Computed values

Crystal, Space group, Theory, Formation enthalpy [eV per atom]
N₆H₂₄Sb₄S₃O₁₂F₁₂, P3, r²SCAN+rVV10, -1.35